Computed values

DFT (r2SCAN) gives cubic platinum dialuminide (space group Fm-3m, cubic) (fluorite lattice, [100] tensile loading under constant 4 GPa hydrostatic confinement, all other strains free to relax, stress and strain as increments from the hydrostatic preload) a length of the most stretched Al–Al bond at 0% tensile strain of 2.924 Å, a length of the most stretched Al–Al bond at 1% tensile strain of 2.953 Å, a length of the most stretched Al–Al bond at 2.5% tensile strain of 2.997 Å, a length of the most stretched Al–Al bond at 5% tensile strain of 3.070 Å and a length of the most stretched Al–Al bond at 7.5% tensile strain of 3.143 Å.

DFT (r2SCAN) predicts that cubic scandium trialuminide (space group Pm-3m, cubic) (L1_2 ordered cubic structure, compression along [110] under uniaxial stress (other components relaxed)) (remark: past the first instability in r2SCAN) has an interatomic distance of the Al-Al neighbours stretched most by the load at 30% strain in compression of 2.982 Å.